DFT results

Within LAK on r²SCAN geometries, an O atom (bonded to 2 In, 1 Ga and 1 Zn; 3.54 Å from the defect) at an O vacancy holding one H (charge +1; as H on metal; the missing O was bonded to 2 In and 1 Zn; nearest metals In at 1.9 Å, In at 2.0 Å, In at 3.2 Å, Zn at 3.4 Å and In at 3.4 Å) in low-density non-crystalline InGaZnO$_{4}$ (mass density 5.53 g/cm³) (remark: such values missed their lab check; a learned potential made the glass; includes a lasting rearrangement of the glass) is found to have a ¹⁷O C_Q of 2.00 MHz. An O atom (bonded to 2 In and 1 Ga at 1.90 to 2.18 Å) in amorphous In-Ga oxide (In:Ga = 3:1) (defect-free, quenched sample 2) was studied in HSE06 on r²SCAN geometries (remark: such values missed their lab check; a learned potential made the glass), where its ¹⁷O C_Q equals 4.60 MHz. An O atom (bonded to 2 In and 1 Zn; 3.86 Å from the defect) at interstitial H (charge -1; as a hydroxyl; nearest metals Zn at 2.4 Å, Zn at 2.4 Å, In at 2.5 Å, In at 2.6 Å and Zn at 3.4 Å) in amorphous In-Zn-O with In:Zn = 1:3 was studied in DFT-r2SCAN (remark: such values missed their lab check; a learned potential made the glass; it may ionize in a larger cell; metals trap two of the electrons, and in HSE06 such forms are almost never as stable as charge +1), where its ¹⁷O C_Q equals 2.98 MHz and its quadrupolar asymmetry parameter η$_{Q}$ equals 0.58. An O atom (bonded to 2 In and 1 Zn; 3.20 Å from the defect) at an O vacancy holding two H (charge +2; as one H on metal and a hydroxyl; the missing O was bonded to 4 In; nearest metals In at 2.0 Å, In at 2.3 Å, In at 2.4 Å, In at 2.7 Å and In at 3.6 Å) in amorphous 2:1:1 indium-gallium-zinc oxide was studied in LAK on r²SCAN geometries (remark: such values missed their lab check; a learned potential made the glass), where its ¹⁷O C_Q equals 4.70 MHz. An O atom (bonded to 1 In and 2 Ga; 2.90 Å from the defect) at an O vacancy (charge 0; the missing O was bonded to 1 In and 2 Ga; nearest metals Ga at 1.5 Å, Ga at 1.6 Å, In at 2.3 Å, In at 3.5 Å and Ga at 3.6 Å) in amorphous In-Ga-O with In:Ga = 1:1 was studied in DFT-r2SCAN (remark: such values missed their lab check; a learned potential made the glass; includes a lasting rearrangement of the glass), where its ¹⁷O C_Q equals 4.86 MHz and its quadrupolar asymmetry parameter η$_{Q}$ equals 0.75. Within LAK on r²SCAN geometries, an O atom (bonded to 1 In, 1 Ga and 1 Zn; 2.89 Å from the defect) at an O vacancy (charge 0; the missing O was bonded to 2 Ga and 1 Zn; nearest metals Ga at 1.4 Å, Ga at 1.6 Å, Zn at 1.7 Å, Ga at 3.1 Å and Ga at 3.5 Å) in amorphous 1:1:4 indium-gallium-zinc oxide (remark: such values missed their lab check; a learned potential made the glass; the sign means little, as η is near 1) is found to have a ¹⁷O C_Q of -3.07 MHz. An O atom (bonded to 3 In and 1 Zn at 1.99 to 2.25 Å) in amorphous 2:2:1 indium-gallium-zinc oxide (pristine, quenched model 5) was studied in HSE06 on r²SCAN geometries (remark: such values missed their lab check; a learned potential made the glass), where its ¹⁷O C_Q equals 2.61 MHz. An O atom (bonded to 1 In, 2 Ga and 1 Zn; 2.80 Å from the defect) at an O vacancy holding two H (charge +2; as one H on metal and a hydroxyl; the missing O was bonded to 1 Ga and 3 Zn; nearest metals Ga at 1.7 Å, Zn at 2.1 Å, Zn at 2.2 Å, Zn at 2.7 Å and Ga at 3.0 Å) in amorphous 1:3:2 indium-gallium-zinc oxide was studied in DFT-r2SCAN (remark: such values missed their lab check; a learned potential made the glass; includes a lasting rearrangement of the glass), where its ¹⁷O C_Q equals 2.48 MHz and its quadrupolar asymmetry parameter η$_{Q}$ equals 0.71.